| formula | space group | theory | remark | formation energy per atom [eV/atom] |
|---|---|---|---|---|
| Ag2Cu2Al3 | I4mm | SevenNet-l3i5 (machine-learned potential) | doubtful: it relaxed to a cell whose proportions differ from the given one's by over 8% | -0.12 |